AlN, Ru_Al center, charge -1, spin 1, about C3v symmetry, nucleus: N with 4 Al at 1.86 to 1.89 Å, 4.8 Å from the atom with the most spin, mean of 6 alike / PBEsol on HSE06 geometries (remark: the ground state is unsure) / isotropic part of the nitrogen-14 hyperfine tensor 1.53 MHz / axial part b of the ¹⁴N hyperfine interaction (A∥ = a_iso + 2b) 0.25 MHz / ¹⁴N nuclear quadrupole coupling constant -0.38 MHz / spin density integrated over the atom's Voronoi cell 0.008 electrons